First-principles data

crystal; symmetry; functional; result
Ce₃Ni₂Sn₇; Cmmm, No. 65; r2SCAN; "free-carrier plasma energy without interband screening 2.73 eV; unscreened plasma energy (minimum over polarisation directions) 1.76 eV; lowest volume plasmon energy E_p 13.56 eV; plasmonic quality factor −ε_1/ε_2 at 633 nm 0.03; solar absorptance α_s (opaque) 41 %; T_vis of a 10 nm film 22 %"
AgNiAlF6; P-31c; r²SCAN+U; "∂E_g/∂p -37.7 meV/GPa; calculated ∂E_g/∂(ln V) 2.10 eV; calculated hydrostatic deformation potential of the lowest direct gap (dE/d ln V) 2.10 eV; logarithmic derivative of the magnetic moment with respect to volume 0.00; bulk modulus (K) 55.6 GPa"
Ca₂SiO₃Cl₂; I4/m, No. 87; r2SCAN; "∂E_g/∂p 61.5 meV/GPa; calculated ∂E_g/∂(ln V) -4.19 eV; calculated hydrostatic deformation potential of the lowest direct gap (dE/d ln V) -4.65 eV; bulk modulus (K) 68.2 GPa"
Ca₃Ag₆Sn₅; Immm, No. 71; r2SCAN; "width of the hyperbolic region 0.00 eV; mean interband ε″ (800–2500 nm) 25"
Li₂ScInO₄; P2/m, No. 10; r²SCAN shifted to the HSE06 gap; "optical absorption edge at 1 μm⁻¹ (direct transitions only) 5.23 eV; calculated excess of the optical onset over the energy gap 0.20 eV; optical absorption edge at 10 μm⁻¹ (direct transitions only) 5.81 eV; optical absorption coefficient for vertical transitions at a wavelength of 589 nm 0.00 per μm; maximum theoretical PV efficiency for a 0.5-micrometer-thick absorber (direct absorption only) 0.0 %"
CsBaCoF6; Imma; r²SCAN+U; cell volume per atom 18.7 Å3/atom
RbNbO(SO₄)₂; Pnma, No. 62; r2SCAN; "average Rb Bader charge 0.93 e; average Nb Bader charge 2.84 e; average S Bader charge 4.09 e; average O Bader charge -1.33 e"
Na₃AmSb₂; P3̄m1, No. 164; HSE06; calculated energy gap 0.00 eV